{"compound": "Al3Cu2Ni3", "space_group": "P-1", "method": "DFT (LDA)", "D(E) averaged from about 0.4 eV below to about 0.4 eV above EF [states/eV per atom]": 0.437}
{"compound": "Sc4Ge2O", "space_group": "I4/mmm", "system": "Al substituting for Ge, 1 in 10", "method": "DFT-PBEsol", "D(E) averaged from about 0.4 eV below to about 0.4 eV above EF [states/eV per atom]": 0.754}
{"compound": "La2AuAl7", "space_group": "P4mm", "system": "neutral Au vacancy, 40-atom cell", "method": "r²SCAN+SOC", "D(E) averaged from about 0.4 eV below to about 0.4 eV above EF [states/eV per atom]": 0.344}
{"compound": "NiHfY", "space_group": "P4/nmm", "method": "BEEF-vdW", "D(E) averaged from about 0.4 eV below to about 0.4 eV above EF [states/eV per atom]": 0.917}
{"compound": "Al3Ni2Mn", "space_group": "P4/mmm", "system": "Tl_Al center (13-fold site), 1 in every 12 substituted", "method": "TM", "D(E) averaged from about 0.4 eV below to about 0.4 eV above EF [states/eV per atom]": 0.483, "spin polarization near EF [%]": -1.83, "total spin magnetic moment of the cell [μ_B]": 10.3, "largest local spin magnetic moment μ_spin [μ_B]": 2.679}
{"compound": "CrPt7", "space_group": "Fm-3m", "system": "Fe substituting for Pt (next to 12 Pt), 14.3% Fe", "method": "optB86b-vdW", "D(E) averaged from about 0.4 eV below to about 0.4 eV above EF [states/eV per atom]": 1.063, "spin polarization near EF [%]": 7.72, "total spin magnetic moment of the cell [μ_B]": 7.119, "largest local spin magnetic moment μ_spin [μ_B]": 3.221}
{"compound": "Fe3Ru3V2", "space_group": "R3m", "system": "Ti_V center (14-fold site), 1 in every 8 substituted", "method": "DFT-PBEsol", "D(E) averaged from about 0.4 eV below to about 0.4 eV above EF [states/eV per atom]": 0.822, "spin polarization near EF [%]": -2.31, "total spin magnetic moment of the cell [μ_B]": 35.68, "largest local spin magnetic moment μ_spin [μ_B]": 2.923}
{"compound": "La5BaSb6", "space_group": "C2/m", "system": "K_La center (site 3 of 3), 1 in every 15 substituted", "method": "SG4", "D(E) averaged from about 0.4 eV below to about 0.4 eV above EF [states/eV per atom]": 0.628}
{"compound": "PtRuNb14", "space_group": "Cmmm", "system": "V_Nb^× center (site 2 of 6), 32-atom supercell", "method": "DFT (r2SCAN)", "D(E) averaged from about 0.4 eV below to about 0.4 eV above EF [states/eV per atom]": 0.895}
{"compound": "Al3Ga4MgBa2", "space_group": "C222", "system": "Pb_Ga center (site 3 of 3), 1 in every 12 substituted", "method": "r²SCAN+rVV10+SOC", "D(E) averaged from about 0.4 eV below to about 0.4 eV above EF [states/eV per atom]": 0.274}
{"compound": "CoCr7", "space_group": "Im-3m", "system": "two widely spaced dopants", "method": "DFT-PBEsol", "remark": "doubtful", "D(E) averaged from about 0.4 eV below to about 0.4 eV above EF [states/eV per atom]": 0.760, "spin polarization near EF [%]": 18.91, "total spin magnetic moment of the cell [μ_B]": 5.426, "largest local spin magnetic moment μ_spin [μ_B]": 1.118}
{"compound": "AlGa4Cu3La2", "space_group": "P-4m2", "method": "DFT (r2SCAN)", "D(E) averaged from about 0.4 eV below to about 0.4 eV above EF [states/eV per atom]": 0.424}
{"compound": "Cr6CoRu", "space_group": "Pm-3", "method": "DFT-PBEsol", "D(E) averaged from about 0.4 eV below to about 0.4 eV above EF [states/eV per atom]": 1.380, "formation energy referenced to the Pm-3n phases of Cr3Ru and Cr3Co [meV atom⁻¹]": 11.32}
{"compound": "beta-Cr2N", "space_group": "P-31m", "method": "DFT (LDA)", "D(E) averaged from about 0.4 eV below to about 0.4 eV above EF [states/eV per atom]": 1.056}
{"compound": "Al12W2NbTi", "space_group": "Pmmm", "method": "MS-B86bl", "D(E) averaged from about 0.4 eV below to about 0.4 eV above EF [states/eV per atom]": 0.349}
{"compound": "V2Ti3CN4", "space_group": "I4mm", "system": "Vac_V^× center (next to 6 N), 50-atom supercell", "method": "r²SCAN+D3(BJ)-ATM", "D(E) averaged from about 0.4 eV below to about 0.4 eV above EF [states/eV per atom]": 0.454}
{"compound": "GaTi2C", "space_group": "R-3m", "method": "hybrid DFT (HSE06)", "D(E) averaged from about 0.4 eV below to about 0.4 eV above EF [states/eV per atom]": 0.262}
{"compound": "Ga3S4", "space_group": "I41/amd", "method": "OFR2", "D(E) averaged from about 0.4 eV below to about 0.4 eV above EF [states/eV per atom]": 0.270}
{"compound": "VBa2S4", "space_group": "I4/mmm", "system": "Nb_V center, 1 in every 5 substituted", "method": "r²SCAN+rVV10", "remark": "doubtful: the average over energy may be far from the value at the Fermi level itself, and can even change the other way", "D(E) averaged from about 0.4 eV below to about 0.4 eV above EF [states/eV per atom]": 0.278, "spin polarization near EF [%]": 80.49}
{"compound": "SnMo2TaS8", "space_group": "P-6m2", "system": "V_S^× center (site 4 of 4), 36-atom supercell", "method": "SCAN+rVV10", "D(E) averaged from about 0.4 eV below to about 0.4 eV above EF [states/eV per atom]": 0.128}
{"compound": "MoW4Ta3", "space_group": "P4/mmm", "method": "r²SCAN+SOC", "D(E) averaged from about 0.4 eV below to about 0.4 eV above EF [states/eV per atom]": 0.538}
{"compound": "MnYGe", "space_group": "Pnma", "system": "V_Ge^× center, 24-atom supercell", "method": "DFT-PBEsol", "D(E) averaged from about 0.4 eV below to about 0.4 eV above EF [states/eV per atom]": 0.910, "spin polarization near EF [%]": -2.33, "total spin magnetic moment of the cell [μ_B]": 0.389, "largest local spin magnetic moment μ_spin [μ_B]": 3.268}
{"compound": "Al2ZnAu4La", "space_group": "R-3m", "system": "Ga_Zn center, 1 in every 4 substituted", "method": "DFT-PBEsol", "D(E) averaged from about 0.4 eV below to about 0.4 eV above EF [states/eV per atom]": 0.400}
{"compound": "LaYInGa", "space_group": "P4mm", "system": "neutral Y vacancy, 32-atom cell", "method": "hybrid DFT (HSE06)", "D(E) averaged from about 0.4 eV below to about 0.4 eV above EF [states/eV per atom]": 0.475}